First-principles data

[DFT (PBEsol)] barium titanate [R3̄]: calculated minimum direct energy gap = 3.628 eV [lab value: BaTiO3 (P4mm): smallest direct gap = 3.05 eV (298 K, optical absorption)]
[SCAN+rVV10] CsKBrI [R3m], +2% uniaxial strain along [0001], other dimensions held: elastic strain energy = 1.000 meV/atom, applied uniaxial stress (σ > 0 for tension) = 0.399 GPa
[DFT (r2SCAN)] CaHfNbIr₂ [I4̄m2]: average volume per atom = 21.2 Å³ per atom
[DFT (r2SCAN)] TaAuZn₂ [Fm3̄m]: E_form = 0.18 eV per atom